Computed values

formula	symmetry	case	functional	remark	result
cubic Pd	Fm-3m, cubic	in tension along [111], other stresses relaxed	r²SCAN	a lower, probably false magnetic state was set aside; past the first instability in r2SCAN	volume strain ε_V in tension at ε = 22.5% 13.3 %; volume strain ε_V in tension at ε = 25% 15.3 %; volume strain ε_V in tension at ε = 27.5% 17.3 %; volume strain ε_V in tension at ε = 30% 19.3 %; volume strain ε_V in tension at ε = 32.5% 21.4 %; volume strain ε_V in tension at ε = 35% 23.4 %
ZnO	P63mc	wurtzite structure, in tension along [2-1-13], other stresses relaxed	r²SCAN	-	volume strain ε_V in tension at ε = 1% 0.3 %; volume strain ε_V in tension at ε = 2.5% 0.6 %; volume strain ε_V in tension at ε = 5% 1.1 %; volume strain ε_V in tension at ε = 7.5% 1.5 %; volume strain ε_V in tension at ε = 10% 1.8 %; volume strain ε_V in tension at ε = 12.5% 1.9 %
tetragonal NbAl3	I4/mmm, tetragonal	D022 structure, in shear on (001) along [010], other stresses relaxed	r²SCAN	past the first instability in r2SCAN	volumetric strain at a shear strain of 24.5% 4.7 %; volumetric strain at a shear strain of 28% 5.9 %; volumetric strain at a shear strain of 31.5% 7.2 %; volumetric strain at a shear strain of 35% 8.5 %; volumetric strain at a shear strain of 38.5% 10.0 %
cubic GaSb	F-43m, cubic	under a constant hydrostatic tension of 2 GPa, in shear on (111) along [11-2], other stresses relaxed, stress and strain counted from the hydrostatic state	r²SCAN	-	volumetric strain at a shear strain of 1.4% 0.0 %; volumetric strain at a shear strain of 3.5% 0.0 %; volumetric strain at a shear strain of 7% 0.0 %; volumetric strain at a shear strain of 10.5% -0.1 %; volumetric strain at a shear strain of 14% -0.1 %; volumetric strain at a shear strain of 17.5% -0.3 %